{"compound": "IrPtGe2", "space_group": "P21/m", "method": "DFT (r2SCAN)", "lattice constant a [angstrom]": 5.540, "unit-cell edge length b [angstrom]": 3.691, "lattice constant c [angstrom]": 6.247}
{"compound": "MgScRh4", "space_group": "F-43m", "system": "neutral H interstitial, 24-atom cell", "method": "DFT-PBEsol", "density of states within about 0.4 eV of the Fermi energy [states/eV per atom]": 0.758}
{"compound": "PdInPb", "space_group": "Ima2", "method": "DFT (LDA)", "atomic volume [Å³ per atom]": 20.7}
{"compound": "WRh₂Al", "space_group": "P4/mmm", "method": "r2SCAN+D3(BJ)-ATM", "atomic volume [Å³ per atom]": 13.8}